DFT results

germanium (100) surface in the 2×1 reconstruction with one hydrogen atom at each end of every dimer, etch step (*Ge)2GeBr2 + HBr(g) → (*Ge)GeBr3 + *GeH (HBr breaking the Ge-Ge back bond; once the site has reacted with 1 HBr), 1.28 nm² slab model by r2SCAN+rVV10 → new Ge-Br bond length in the product 2.35 Å, new Ge-H bond length in the product 1.54 Å